First-principles data

CdMg₃S₄ (P4̄3m)
functional: r²SCAN's bands fitted to HSE06's (with spin-orbit coupling)
Eg used (HSE06+SOC): 3.74 eV